HSE06, of the electrons alone, at long wavelengths predicts that K₂SeO₃ (#147) has a birefringence of 0.053 and a refractive index (RI) of 1.547. HSE06, of the electrons alone, at long wavelengths predicts that Rb₂TeO₃ (#12) has a birefringence of 0.039 and a refractive index (RI) of 1.591. r2SCAN, of the electrons alone, at long wavelengths gives K₂ZrF₆ (#15) a birefringence of 0.031 and a refractive index (RI) of 1.508. Experimentally, it has a refractive index of 1.466 (monoclinic, at 589 nm). HSE06, of the electrons alone, at long wavelengths predicts that BeSe (P63/mmc) has a birefringence of 0.125 and a refractive index (RI) of 3.178.